First-principles data

compound, symmetry, system, functional, remark, result
Nb13Rh3, Amm2, -, r2SCAN, -, lattice constant a 6.546 Å; lattice constant b 9.198 Å; lattice constant c 9.123 Å
Gd2CuO4, Cmce, "neutral Gd vacancy, 28-atom cell, from the pure elements", PBEsol, -, defect formation energy 12.4 eV
TiSi2-type Al2Ru(100) surface, -, film 5.9 angstroms in thickness, SCAN, doubtful: it includes the strain energy of another functional's geometry, surface energy 2.6 J/m²
tetragonal Co3ZrHf2(110) surface, P4/mmm, film 4.4 angstroms in thickness, HSE12s, doubtful, work function 4.1 eV
monoclinic Zn3Mg5O8, P2/m, "point defect Vac_O^0 (site 4 of 4), 32-site supercell", r2SCAN, -, mean outward shift of the defect site's first shell of neighbours -0.030 Å; largest shift of a host atom 0.251 Å
monoclinic Al8Mo2Ti, Cm, "point defect Zr_Ti, substitution level 1/5", r2SCAN, -, density of states within about 0.4 eV of the Fermi level 0.399 states/eV per atom
L12 CuAu3, -, "vanadium incorporated on the Au sublattice, substitution level 1/24", r²SCAN+rVV10, doubtful, net spin moment of the cell 3.354 μB
Na5AsO4Te, P4/nmm, -, HSE06, -, calculated band gap 3.4 eV
tetragonal MnMg4STe4(100) surface, I-4, film 14.7 angstroms in thickness, r2SCAN, -, largest spin moment on one atom 4.434 μB
Fe2Pt4Ni3, C2/m, -, r2SCAN, -, volume 13 Å³ per atom
orthorhombic Al3GaSb2As2, Amm2, -, AM05, -, hole mass (harmonic mean over directions) 0.159 m_e
orthorhombic Zn2MgS3(010) surface, Imm2, film 17.4 angstroms in thickness, sX-LDA, -, electron affinity 3.8 eV
triclinic CuLu3O6, P-1, -, MACE-MPA-0+D3(BJ) (machine-learned potential), -, volume 12 Å³ per atom
tetragonal ZnAg4La5, P4/mmm, -, PBEsol, -, density of states within about 0.4 eV of the Fermi level 1.037 states/eV per atom
cubic IrMn3(111) surface, Pm-3m, film 4.1 angstroms in thickness, v2-sregTM, -, work function 5.2 eV
monoclinic Zn4Mg8Sr, C2/m, "point defect Mg_i^0, relative to the pure elements, supercell of 26 atoms", r2SCAN, doubtful, defect formation energy 1.4 eV